Computed values

monoclinic titanium ruthenium molybdenum carbide (Ti2RuMoC4) (space group P2/m)
functional: r2SCAN meta-GGA
ΔEf: -0.36 eV per atom

NaCaLaCl6 (space group P3)
functional: TASK
remark: doubtful
directionally averaged hole effective mass (harmonic mean): 2.634 m₀